DFT results

Within PBEsol+DMFT, VBaN2 [#129] is found to have a computed electronic band gap of 0.00 eV.
Within MS0, Zn2CuMgSe4 [#121] is found to have a computed electronic band gap of 0.00 eV.
RuVMoC [#164] was studied in hybrid DFT (HSE06), where its computed electronic band gap equals 0.00 eV.
Y2PTe [#166] was studied in DFT (r2SCAN), where its computed electronic band gap equals 0.00 eV.
Within HSE12, OsNbAs [#216] is found to have a computed electronic band gap of 1.23 eV.
Within r²SCAN-L, Al3Zr [P4/mmm] (on the lattice of Mg3Zr) is found to have a computed electronic band gap of 0.00 eV. Experimentally, unstrained Al3Zr (tetragonal, I4/mmm) has a band gap of 0 eV (a metal, no gap).
Within hybrid DFT (HSE06), FeInB2O6 [#148] (uniaxially strained by +1% along [11-20]) (remark: not the ground state) is found to have a computed electronic band gap of 3.52 eV.
Ti4Se5Te3 [#156] (with the lattice vectors of Mo4Se5Te3) was studied in r²SCAN+rVV10, where its computed electronic band gap equals 0.00 eV.
SnZr3O8 [#215] was studied in PBE0, where its computed electronic band gap equals 6.55 eV.
Within hybrid DFT (HSE06), AlZnRh2 [#225] is found to have a computed electronic band gap of 0.00 eV.
Within hybrid DFT (HSE06), MgCd4Se5 [I-4m2] (on the lattice of MgCd4S5) is found to have a computed electronic band gap of 2.21 eV.
Within DFT (r2SCAN), Al2SrC2 [#164] (+1.6% biaxial strain parallel to (0001)) is found to have a computed electronic band gap of 0.71 eV.